Simulation summary

revTPSS predicts that Ag2V3S6Te (P-62m, no. 189) has an electronic DOS in a window of about ±0.4 eV centered on the Fermi energy of 0.442 states/eV per atom.
DFT (r2SCAN) predicts that Sc substituting for Hf in HfCoGe2 (P4/nmm) (1 in 8) has an electronic DOS in a window of about ±0.4 eV centered on the Fermi energy of 0.467 states/eV per atom.
DFT (PBEsol) gives CoGa2Al6 (P31m, no. 157) an electronic DOS in a window of about ±0.4 eV centered on the Fermi energy of 0.287 states/eV per atom.
DFT (r2SCAN) predicts that a neutral vacant calcium site in Ca2AgGa6Sn (P-4m2, no. 115) (supercell size: 30 atoms) has an electronic DOS in a window of about ±0.4 eV centered on the Fermi energy of 0.256 states/eV per atom.
DFT (r2SCAN) predicts that neutral oxygen at an interstitial site in TiMo2SiC4 (P3m1, no. 156) (supercell size: 32 atoms) has an electronic DOS in a window of about ±0.4 eV centered on the Fermi energy of 0.262 states/eV per atom.
DFT (r2SCAN) predicts that a neutral Ge-on-Mn antisite (site 1 of 3) in Mn4Fe2GeSi (P-4m2) (32-atom cell) has an electronic DOS in a window of about ±0.4 eV centered on the Fermi energy of 0.619 states/eV per atom, a spin polarisation near the Fermi level of -7.82 %, a net magnetic moment of the simulation cell (spin only) of 60.32 μ_B and a maximum local spin moment of 3.253 μ_B.
hybrid DFT (HSE06) gives neutral boron at an interstitial site in TiNbZn4 (F-43m, no. 216) (supercell size: 24 atoms) an electronic DOS in a window of about ±0.4 eV centered on the Fermi energy of 0.534 states/eV per atom.
vdW-DF-cx gives a lead substitutional on bismuth in PtBiSe (P2_13, no. 198) (sublattice concentration 1/8) an electronic DOS in a window of about ±0.4 eV centered on the Fermi energy of 0.429 states/eV per atom.